DFT results

| Compound | Symmetry | Method | Result |
|---|---|---|---|
| Ti6Sb2N | #164 | DFT (r2SCAN) | Ti 3d partial density of states at the Fermi level per eV per Ti atom 1.23; Sb 5s partial density of states at the Fermi level per eV per Sb atom 0.022; Sb 5p partial density of states at the Fermi level per eV per Sb atom 0.16; N 2p partial density of states at the Fermi level per eV per N atom 0.11 |
| zirconium ruthenium phosphide ZrRu2P2 | #139 | DFT (r2SCAN) | Zr 4d partial density of states at the Fermi level per eV per Zr atom 0.59; Ru 4d partial density of states at the Fermi level per eV per Ru atom 0.36; P 3p partial density of states at the Fermi level per eV per P atom 0.087 |
| Ta3MnAl2C | Fd-3m | DFT (r2SCAN) | Ta 5d partial density of states at the Fermi level per eV per Ta atom 0.37; Mn 3d partial density of states at the Fermi level per eV per Mn atom 0.51; Al 3p partial density of states at the Fermi level per eV per Al atom 0.071; C 2p partial density of states at the Fermi level per eV per C atom 0.056 |
| Nb5Si4 | P41212 | DFT (r2SCAN) | Nb 4d partial density of states at the Fermi level per eV per Nb atom 0.90; Si 3p partial density of states at the Fermi level per eV per Si atom 0.11 |
| barium yttrium selenide BaYSe2 | #160 | r2SCAN+rVV10 | Ba 5d partial density of states at the Fermi level per eV per Ba atom 1.08; Y 4d partial density of states at the Fermi level per eV per Y atom 0.96; Se 4p partial density of states at the Fermi level per eV per Se atom 0.059 |
| lutetium plutonium oxide LuPu2O4 | #227 | r2SCAN+U | Lu 5d partial density of states at the Fermi level per eV per Lu atom 0.004; Lu 4f partial density of states at the Fermi level per eV per Lu atom 0.00; Pu 6d partial density of states at the Fermi level per eV per Pu atom 0.021; Pu 5f partial density of states at the Fermi level per eV per Pu atom 0.16; O 2p partial density of states at the Fermi level per eV per O atom 0.001 |
| Y-Co-Al compound Y3Co2Al5 | #127 | DFT (r2SCAN) | Y 4d partial density of states at the Fermi level per eV per Y atom 0.72; Co 3d partial density of states at the Fermi level per eV per Co atom 0.87; Al 3p partial density of states at the Fermi level per eV per Al atom 0.31 |
| Cu-Au-Sn compound CuAu2Sn4 | #12 | DFT (r2SCAN) | Cu 3d partial density of states at the Fermi level per eV per Cu atom 0.11; Au 5d partial density of states at the Fermi level per eV per Au atom 0.10; Sn 5s partial density of states at the Fermi level per eV per Sn atom 0.097; Sn 5p partial density of states at the Fermi level per eV per Sn atom 0.41 |